Computed values

[DFT-r2SCAN] Al₁₅AuPt₄La₅ (I4mm, no. 107): nearest neighbours (Pt–Al) = 2.46 Å, nearest neighbours (Au–Al) = 2.52 Å, nearest neighbours (La–Al) = 3.22 Å
[r²SCAN+rVV10] C₆H₄N₂O₂S₃ (P2₁/c, no. 14): electron density of states mass = 8.3 m_e, effective density of conduction states at 300 K = 6e+20 per cm³, distance to the next conduction band = 0.00 eV, hole mass = 6.2 m_e, hole density of states mass = 7.9 m_e, effective density of valence states at 300 K = 5.5e+20 per cm³